With RPBE on r2SCAN geometries, we obtain for iridium in place of an molybdenum atom in amorphous MoN (mean over sites) (remark: not checked against measurements; a learned potential made the glass; only 2 sites gave a value; sites were chosen for an easy hop of the host's atom) a binding energy with an adjacent molybdenum vacancy, positive when binding is favorable of 0.34 eV.
Calculations on ruthenium in place of an molybdenum atom in amorphous Mo2C (mean over sites) with PBEsol on r2SCAN geometries (remark: not checked against measurements; a learned potential made the glass; some hops differ from the host atom's; sites were chosen for an easy hop of the host's atom) yield a binding energy with an adjacent molybdenum vacancy, positive when binding is favorable of 0.13 eV and an Ea(vacancy hop) − Ea(Mo self-hop), from barrier difference minus vacancy binding of -0.06 eV.